{"compound": "wurtzite GaN", "space_group": "P63mc", "system": "Fe on Ga's site next to interstitial Li, charge +1, spin 5/2, about Cs symmetry, nucleus: Ga with 4 N at 1.94 to 1.95 Å, 3.19 Å from the atom with the most spin", "method": "PBEsol on HSE06 geometries", "remark": "the isotropic part lacks core polarization", "isotropic hf interaction constant a of ⁶⁹Ga [MHz]": 8.01, "dipolar hyperfine coupling T(⁶⁹Ga) (A∥ = A_iso + 2T) [MHz]": 1.39}